Simulation summary

| Compound | Symmetry | Case | Method | Remark | Result |
|---|---|---|---|---|---|
| monoclinic ordered CdSn₀.₅Ge₀.₅PAs | #5 | - | HSE | - | computed band gap 0.88 eV |
| Hf9Re4O3 | P63/mmc | - | r²SCAN | - | density of states within about 0.4 eV of the Fermi level 0.564 states/eV per atom |
| cubic WCr₃ (110) | #225 | 6.2 Å thick | r²SCAN | doubtful | surface energy 2.63 J/m² |
| orthorhombic Zn₂MnPN₄ | #42 | - | r2SCANh | - | computed widest gap near the Fermi level 1.210 eV; computed gap between filled and empty levels 0.863 eV; largest spin moment on one atom 3.542 μB |
| hexagonal Cu₃Sn (10-10) | #194 | 14.3 Å thick | MACE-MPA-0 (machine-learned potential) | - | surface energy 0.73 J/m² |
| rhombohedral Ba₂CuZn (11-20) | #160 | 6.7 Å thick | vdW-DF | - | work function 1.16 eV |
| trigonal Sc₂Zn₂O₅ (10-10) | #164 | 11.0 Å thick | HSE | - | electron affinity 3.10 eV |
| tetragonal ordered Ga₀.₈Al₀.₂Sb (100) | #82 | 19.4 Å thick | GGA-PBEsol | - | ionization potential 4.75 eV |
| ordered BiSbS₁.₅Te₁.₅ | - | Cd dopant on a Bi site in a sheet, 1 of 4 replaced | r²SCAN | doubtful | substitution energy -0.12 eV |
| cubic Ca₃ZnN | #221 | O dopant on a N site, 1 of 8 replaced | HSE | doubtful | substitution energy -3.75 eV |
| tetragonal ordered In₀.₆Ga₀.₄Te₀.₆Se₀.₄ | #139 | - | r²SCAN | - | volume 26.3 Å³ per atom |
| tetragonal Na₅AsO₄Te | #129 | - | MACE-MPA-0+D3(BJ) (machine-learned potential) | - | energy of formation -1.61 eV per atom |
| ScPdAuZn | F-43m | (110) surface, 6.8 Å film | r2SCAN+D3(BJ) | - | surface energy 1.56 J/m² |
| orthorhombic triiron boride (010) | #62 | 6.5 Å thick | PBEsol+SOC | - | surface energy 3.30 J/m² |
| YAgOSe | R-3m | (11-20) surface, 7.9 Å film | HSE | - | computed band gap 2.03 eV |
| Mn₂Ag₂AlS₆ | - | (010) thin film, ≈10-Å-thick layer with the outermost S substituted by O, indices in the ordered crystal's lattice basis | r²SCAN | - | net moment 0.62 μB per atom |